We ran DFT-LDA on BeHgS2 [P-4m2] (-2.25% axial strain in the [001] direction) and found that its strain energy is 1.980 meV atom⁻¹ and its σ (uniaxial, tension positive) is -1.436 GPa.

When CdHg5Te6 [P3m1] (+0.8% uniaxial strain along [0001]) is calculated with DFT-LDA, the strain energy is 0.354 meV atom⁻¹ and the σ (uniaxial, tension positive) is 0.438 GPa.

When theta-aluminum oxide (+2.4% axial strain in the [100] direction) is calculated with DFT (PBEsol), the strain energy is 3.021 meV atom⁻¹ and the σ (uniaxial, tension positive) is 4.556 GPa.

We ran DFT-LDA on Hf2CN4 [P-3m1] (-2% axial strain in the [0001] direction) and found that its strain energy is 4.311 meV atom⁻¹ and its σ (uniaxial, tension positive) is -5.643 GPa.

When ScI3 (scandium iodide) [R-3] (+3% (0001) biaxial strain, out-of-plane dimension fixed) is calculated with PET-OMat-S+D3(BJ) (machine-learned potential), the strain energy is 8.784 meV atom⁻¹ and the average of the two in-plane principal stresses (tension taken as positive) is 1.130 GPa.

When MgLa2SiO6 [I4/m] (ε_biax = +1.2% in the (001) plane) is calculated with mBEEF, the strain energy is 2.837 meV atom⁻¹ and the average of the two in-plane principal stresses (tension taken as positive) is 3.716 GPa.

When ordered ZnS0.5Te0.5 [P3m1] (+2% axial strain in the [11-20] direction) is calculated with Stillinger-Weber (force field), the strain energy is 3.332 meV atom⁻¹ and the σ (uniaxial, tension positive) is 2.105 GPa.

When ZnSnBi2 [I-42d] (+0.75% axial strain in the [001] direction) is calculated with PET-OMat-S (machine-learned potential), the strain energy is 0.182 meV atom⁻¹ and the σ (uniaxial, tension positive) is 0.222 GPa.

We ran DFT (PBEsol) on RbSc2Cl7 [Cmmm] (ε_biax = -1.5% in the (001) plane) and found that its strain energy is 3.814 meV atom⁻¹ and its average of the two in-plane principal stresses (tension taken as positive) is -1.642 GPa.

We ran DFT (PBEsol) on ilmenite-type zinc metasilicate (-2.25% axial strain in the [1-100] direction) and found that its strain energy is 4.814 meV atom⁻¹ and its σ (uniaxial, tension positive) is -7.469 GPa.

When ordered Mg0.5Zn0.5O [Pmmn] (ε_biax = -1.5% in the (100) plane) is calculated with DFT (r2SCAN), the strain energy is 5.161 meV atom⁻¹ and the average of the two in-plane principal stresses (tension taken as positive) is -5.749 GPa.

We ran PET-MAD-S 1.6 (machine-learned potential) on Ba2MgCdZn2Se6 [C2/m] (-1.6% biaxial strain in the (010) plane) and found that its strain energy is 3.127 meV atom⁻¹ and its average of the two in-plane principal stresses (tension taken as positive) is -1.220 GPa.